DFT results

Calculations on a C atom (in C9H17N2O3Zr; bonded to 2 H, N and O) of the adsorbed product of the step O-Zr(C5H5)(NMe2)2* + O3 → O-Zr(C5H5)(NMe2)(NMeCH2-OOOH)* (earlier: ZrCp(NMe2)3 binds at O-H and loses NMe2 as HNMe2) on SiO$_2$(101) (α-cristobalite, single SiOH: 4.9 nm⁻²) (coverage 0.61 per nm²) with r2SCAN+rVV10 (remark: the product may have lower forms) yield a shortest bond length C-H of 1.09 Å, a longest bond length C-H of 1.10 Å and a height above the adsorbate-free surface's top heavy atom of 2.7 Å. Calculations on a C atom (in C2H6Al; bonded to 3 H and Al; C-Al 1.98 Å) of the adsorbed product of the step O-H* + AlMe3 → O-AlMe2* + CH4 on hydroxylated monoclinic HfO2(-111), with 2.3 terminal OH, 2.3 bridging OH and 2.3 H2O per nm² (coverage 0.76 per nm²) with r2SCAN+rVV10 (remark: the product may have lower forms) yield a shortest bond length C-H of 1.09 Å, a longest bond length C-H of 1.10 Å and a height above the adsorbate-free surface's top heavy atom of 1.3 Å. Calculations on a C atom (bonded to 3 H and N; C-N 1.45 Å; one of 9 alike) of intact adsorbed Ta(NMe2)5 on surface-hydroxylated m-ZrO$_2$($\bar{1}$11) (4.5 OH_br/nm²) (coverage 0.75 per nm²) with r2SCAN+rVV10 (remark: at best metastable, as a reacted form is lower; a bond of the surface opens) yield a shortest bond length C-H of 1.09 Å, a longest bond length C-H of 1.11 Å and a height above the adsorbate-free surface's top heavy atom of 3.0 Å. With r2SCAN+rVV10, we obtain for a C atom (bonded to 3 H and N; one of 2 alike) of intact adsorbed SiH3(NMe2) on bare Cu(111) slab (coverage 1.14 per nm²) a shortest bond length C-H of 1.09 Å, a longest bond length C-H of 1.10 Å, a bond length C-N of 1.47 Å and a height above the adsorbate-free surface's top heavy atom of 3.0 Å. With r2SCAN+rVV10, we obtain for a C atom (bonded to 3 H and Al; C-Al 1.98 Å) of intact adsorbed AlHMe2 on bare Ir(111) slab (coverage 0.98 per nm²) (remark: at best metastable, as a reacted form is lower) a shortest bond length C-H of 1.09 Å, a longest bond length C-H of 1.13 Å and a height above the adsorbate-free surface's top heavy atom of 2.7 Å.